oxygen vacancy near the a-Al₂O₃/a-In₃GaZn₂O₈ interface, z = 3.2 Å into a-Al₂O₃ (z = 0 at interface 2), bonding neighbors: 3 Al; hybrid DFT (HSE06) (remark: one site in one model; one charge is only metastable; a nearby site is lower; a lower state of another sort isn't counted; not converged with the cell's size; a lower structure may be missing; this method missed its lab check; includes rebonding); vertical level above valence band of amorphous In3GaZn2O8 (charge +1 to +2) 1.04 eV; relaxation energy after the vertical transition (charge +1 to +2) 3.08 eV; mass-weighted displacement ΔQ between the charge states (+2/+1) 26.0 amu^½ Å